| crystal | space group | case | functional | remark | result |
|---|---|---|---|---|---|
| gas-phase dissociation Rh(OMe)2 → Rh(OMe) + OCH3 | - | - | r2SCAN-D4//ωB97X-D3(BJ) | not checked against measurements | bond strength (BDE, 0 K) 3.25 eV |
| alpha-quartz SiO2 | P3221 | C on O's site next to C on O's site, charge -1, spin 1/2, about C1 symmetry, nucleus: O with 2 Si at 1.60 to 1.65 Å, 2.86 Å from the atom with the most spin | HSE06 | - | ¹⁷O Fermi contact term -11.2 MHz; uniaxial hyperfine constant b of the oxygen-17 nucleus (A∥ = a + 2b) -3.68 MHz; ¹⁷O quadrupolar coupling constant CQ -4.95 MHz; η_EFG 0.28; net spin within the atom's Voronoi cell 0.023 electrons; Ns↑ − Ns↓ in the atom's PAW sphere 0.001 electrons |
| CaPdPb | P-62m | r2SCAN structure | LAK + Boltzmann transport with a constant relaxation time | the same calculation in r2SCAN missed its lab check on Hall coefficients for a constant mean free path | normal Hall coefficient at 295 K (low field along a, negative for n-type conduction) 4.03 ×10⁻¹⁰ m³/C; ordinary Hall coefficient R0 in the low-field limit (T = 295 K, H ∥ c, negative for electrons) 11.8 ×10⁻¹⁰ m³/C; 295 K ordinary Hall coeff. (low field, avg. over directions, − for electrons, + for holes) 6.62 ×10⁻¹⁰ m³/C |
| amorphous InGaO_x (In/Ga = 3/1) | - | O atom (of those within 4 Å) whose 1s level changes most at an O vacancy (charge 0) | LAK ΔSCF on r2SCAN geometries | not checked against measurements; a learned potential made the glass; some sites may ionize in a larger cell; some sites aren't minima in HSE06; some sites include a lasting rearrangement of the glass | ΔEB(O 1s) relative to the O average in the defect-free film (mean of 14 sites) -0.24 eV; O 1s chemical shift with respect to the average O 1s binding energy in the defect-free film, lowest of 14 sites -1.58 eV; O 1s core-level shift (CLS) from the mean O 1s BE of the defect-free film, maximum across 14 sites 0.20 eV; O 1s ΔBE spread (1σ over 14 sites) 0.46 eV; O 1s core-level binding energy shift relative to the O average in the defect-free film, averaged over the 5 sites bonded to 2 In and 1 Ga -0.21 eV; O 1s XPS binding-energy shift from the element's average in the defect-free film (mean over the 4 sites 3-fold coordinated by In) -0.58 eV |